## polar o-ZrO2 with 6.25% of the cations replaced by Ge, (111) film at -1% biaxial strain, one quasi-random Zr30Ge2O64 cell
r2SCAN+rVV10 results
ECN(Ge): 5.4
mean bond length of germanium atoms: 1.905 angstrom
ECN(Zr): 6.5
mean bond length of zirconium atoms: 2.129 angstrom
ECN(O): 3.2
mean bond length of oxygen atoms: 2.109 angstrom